Computed values

| crystal | space group | system | theory | remark | result |
|---|---|---|---|---|---|
| SrPbW2O8 | I-4, tetragonal | - | PET-MAD-S 1.6 (machine-learned potential) | - | V/N 14.8 Å³ per atom |
| V2CrFe9 | P4/mmm, tetragonal | - | MACE-MPA-0 (machine-learned potential) | - | frequency of the lowest Γ-point optical mode (negative values denote imaginary frequencies) 86.72 cm-1 |
| CuMnO2 | P-1, triclinic | +2% axial strain along [100] at fixed cross-section | PBEsol | doubtful: two programs disagree under PBEsol | E_strain 2.957 meV per atom |
| Pd2AuTe6 | P-31c | - | r²SCAN | - | mass per unit volume 8.559 g/cc; average nearest-neighbor distance 2.738 Å; a-axis lattice constant 7.125 Å; length of lattice vector c 10.37 Å |